DFT results

Formula; Space group; System; Method; Remark; Result
wurtzite AlN; P63mc; S on N's site next to Si on Al's site; DFT (r2SCAN); -; "(+/2+) double donor level above the valence band 3.54 eV; (0/+) donor level above the valence band 3.82 eV"
monoclinic BaHf₂O₅; C2/m, monoclinic; K-for-Ba substitution (K_Ba), 2a position with (x, y, z) = (0, 0, 0); r2SCAN with HSE06 band edges; further charges may be stable; "(−/0) acceptor level above the valence band 1.01 eV; (−/0) acceptor level below the conduction band 4.10 eV"
orthorhombic BaCu₂Se₂; Pnma, orthorhombic; Se monovacancy (V_Se), Wyckoff 4c, x = 0.34, y = 0.25, z = 0.46; r2SCAN with HSE06 band edges; -; "(0/2+) transition level above the valence band 0.35 eV; (0/2+) transition level below the conduction band 1.34 eV; (−/0) acceptor level above the valence band 1.40 eV; (−/0) acceptor level below the conduction band 0.28 eV; (2−/−) double acceptor level above the valence band 1.66 eV; (2−/−) double acceptor level below the conduction band 0.03 eV"
rhombohedral barium hexafluorogermanate (BaGeF₆); R3̄m, rhombohedral; F monovacancy (V_F); r2SCAN with HSE06 band edges; -; "(0/+) donor level above the valence band 5.37 eV; (0/+) donor level below the conduction band 3.20 eV; (−/0) acceptor level above the valence band 5.69 eV; (−/0) acceptor level below the conduction band 2.88 eV"
tetragonal AgCu₂SbS₄; I4̄2m, tetragonal; Sb monovacancy (V_Sb); hybrid DFT (HSE06); further charges may be stable; "(0/+) donor level above the valence band 0.71 eV; (0/+) donor level below the conduction band 0.00 eV"
YAB (YAB); R32, rhombohedral; Mg-for-Al substitution (Mg_Al); r2SCAN with HSE06 band edges; further charges may be stable; "(−/0) acceptor level above the valence band 1.75 eV; (−/0) acceptor level below the conduction band 5.62 eV"
triclinic Ag₁₀Si₄O₁₃; P1̄, triclinic; P-for-Si substitution (P_Si), lattice site 2i, frac. coords [0.07, 0.97, 0.25]; DD-RSH-CAM; -; "(0/+) donor level above the valence band 2.57 eV; (0/+) donor level below the conduction band 0.05 eV"
orthorhombic strontium lutetium oxide (SrLu₂O₄); Pnma, orthorhombic; F-for-O substitution (F_O), Wyckoff 4c, x = 0.48, y = 0.25, z = 0.28; r2SCAN with HSE06 band edges; -; "(0/+) donor level above the valence band 5.27 eV; (0/+) donor level below the conduction band 0.03 eV"
C8H14ClGaN6S2; P-1; N vacancy, site 2i at 0.2 0.93 0.91; hybrid DFT (HSE06); -; "(0/+) donor level above the valence band 0.61 eV; (0/+) donor level below the conduction band 1.66 eV"
Ba2Cu2Cd2S5; C2/m; Ba vacancy; hybrid DFT (HSE06); -; "(2−/−) double acceptor level above the valence band 0.48 eV; (2−/−) double acceptor level below the conduction band 1.71 eV"
rhombohedral Cu₄Zr₇S₁₆; R3m, rhombohedral; S monovacancy (V_S), 9b (0.17, 0.83, 0.02); hybrid DFT (HSE06); further charges may be stable; "(+/2+) double donor level above the valence band 1.06 eV; (+/2+) double donor level below the conduction band 0.03 eV; (0/+) donor level above the valence band 1.09 eV; (0/+) donor level below the conduction band 0.00 eV"
monoclinic CaMg(AsO₄)F; C2/c, monoclinic; H in an interstitial position (Hᵢ); r2SCAN with HSE06 band edges; -; "(−/+) transition level above the valence band 4.48 eV; (−/+) transition level below the conduction band 1.84 eV"
tetragonal Ag₂ZnSiTe₄; I4̄, tetragonal; P-for-Si substitution (P_Si); r2SCAN+rVV10 with HSE06 band edges; -; "(0/+) donor level above the valence band 0.59 eV; (0/+) donor level below the conduction band 0.96 eV; (−/0) acceptor level above the valence band 1.02 eV; (−/0) acceptor level below the conduction band 0.53 eV"
Pa3Rh3Sb4; I-43d; Te on Sb's site; DD-RSH-CAM; further charges may be stable; "(0/+) donor level above the valence band 0.25 eV; (0/+) donor level below the conduction band 0.48 eV"
CaGa2As2; R-3m; S on As's site; r2SCAN with HSE06 band edges; -; "(0/+) donor level above the valence band 0.39 eV; (0/+) donor level below the conduction band 0.01 eV; (−/0) acceptor level above the valence band 0.39 eV; (−/0) acceptor level below the conduction band 0.01 eV"
CaSnF6; R-3; F vacancy; r2SCAN with HSE06 band edges; -; "(0/+) donor level above the valence band 5.43 eV; (0/+) donor level below the conduction band 2.72 eV; (−/0) acceptor level above the valence band 6.09 eV; (−/0) acceptor level below the conduction band 2.06 eV"
trigonal PbAs₂O₆; P3̄1m, trigonal; N-for-O substitution (N_O); r2SCAN with HSE06 band edges; -; "(0/+) donor level above the valence band 0.28 eV; (0/+) donor level below the conduction band 3.58 eV; (−/0) acceptor level above the valence band 1.14 eV; (−/0) acceptor level below the conduction band 2.72 eV"
chalcopyrite copper gallium telluride; -; Cu monovacancy (V_Cu); hybrid DFT (HSE06); -; "(−/0) acceptor level above the valence band 0.03 eV; (−/0) acceptor level below the conduction band 1.37 eV"
InAlN2; Pna21; Mg on Al's site; hybrid DFT (HSE06); further charges may be stable; "(−/0) acceptor level above the valence band 0.60 eV; (−/0) acceptor level below the conduction band 2.18 eV"
orthorhombic BaY₂Te₄; Pnma, orthorhombic; Zr-for-Y substitution (Zr_Y), Wyckoff 4c, x = 0.08, y = 0.25, z = 0.9; r2SCAN+rVV10 with HSE06 band edges; further charges may be stable; "(0/+) donor level above the valence band 1.10 eV; (0/+) donor level below the conduction band 0.31 eV"
MgZnSe2; P-4m2; Se vacancy; DD-RSH-CAM; -; "(0/2+) transition level above the valence band 2.21 eV; (0/2+) transition level below the conduction band 1.52 eV; (−/0) acceptor level above the valence band 3.43 eV; (−/0) acceptor level below the conduction band 0.29 eV"
orthorhombic germanium monosulfide; -; F-for-S substitution (F_S); hybrid DFT (HSE06); -; "(−/+) transition level above the valence band 1.14 eV; (−/+) transition level below the conduction band 0.55 eV"
orthorhombic ordered Mg₀.₅Cd₀.₅Te; Pmc2₁, orthorhombic; Cd-on-Te antisite (Cd_Te), 2a position with (x, y, z) = (0, 0.16, 0.63); r2SCAN+rVV10 with HSE06 band edges; -; "(+/2+) double donor level above the valence band 1.12 eV; (+/2+) double donor level below the conduction band 1.29 eV; (0/+) donor level above the valence band 1.26 eV; (0/+) donor level below the conduction band 1.15 eV; (−/0) acceptor level above the valence band 2.00 eV; (−/0) acceptor level below the conduction band 0.41 eV"
Ba3ZnNb2O9; P-3m1; interstitial H; hybrid DFT (HSE06); -; "(0/+) donor level above the valence band 3.99 eV; (0/+) donor level below the conduction band 0.36 eV; (−/0) acceptor level above the valence band 4.29 eV; (−/0) acceptor level below the conduction band 0.06 eV"